Calculated properties

When Sn substituting for As (site 1 of 2) in Ga$_3$In$_3$P$_4$As$_2$ in P1 (substituted fraction x = 1/6) is calculated with HSE, the substitutional energy is 2.3 eV.
When Cu$_4$Y(001) surface in I4/mmm (8.9 Å thick layer) is calculated with optB86b-vdW, the N(E) within ~0.2 eV of E$_F$ is 0.569 states/eV per atom.
When Br substituting for Se in a sheet of CdPSe$_2$S (substituted fraction x = 1/12) is calculated with GGA-PBEsol (remark: doubtful), the work function is 5.3 eV.
When Ga$_4$La$_9$ in I4/m is calculated with GGA-PBEsol, the lowest optical-branch frequency at the BZ center (negative for an imaginary mode) is 33.44 cm-1.